First-principles data

Q: What does DFT (r2SCAN) give for tetragonal Mn$_4$SbTe$_4$ (space group I$\bar{4}$, tetragonal)?
A: The theoretical density is 4.98 g/cm³, the decomposition energy (negative if stable) is 259 meV atom⁻¹, the energy of cohesion is 3.01 eV per atom and the D(E$_F$) is 0.30 per eV per atom.

Q: What does DFT (r2SCAN) give for Nd3Mg2Sb3O14 (space group R-3m)?
A: The theoretical density is 6.34 g/cm³ and the decomposition energy (negative if stable) is -29 meV atom⁻¹.

Q: What does DFT (r2SCAN) give for cubic Hf$_4$C$_3$N (space group Pm$\bar{3}$m, cubic)?
A: The energy width of the hyperbolic regime is 0.00 eV, the CIE 1976 a,b chroma is 2, the color coordinate L* is 64, the a* value is 1, the CIELAB b* is 0.0 and the minimum plasma frequency over polarization directions is 5.03 eV.

Q: What does r²SCAN+U give for triclinic perovskite bismuth nickelate (temperature: 300) (remark: without scattering by spins)?
A: The maximum directional κ$_L$ at 300 K from the r2SCAN+U phonon Boltzmann transport equation is 3.90 W/(m K), the orientation-averaged κ$_{ph}$ at 300 K with all elements monoisotopic (Boltzmann transport, r2SCAN with a Hubbard U correction) is 3.22 W/(m K), the BTE-calculated LTC along the a axis at 300 K using r2SCAN+U is 3.55 W/(m K), the lattice contribution to the thermal conductivity along b at 300 K (Peierls–Boltzmann equation, r2SCAN with a Hubbard U correction) is 2.98 W/(m K) and the c-axis lattice thermal conductivity at 300 K from the Boltzmann transport equation with r2SCAN+U is 3.09 W/(m K).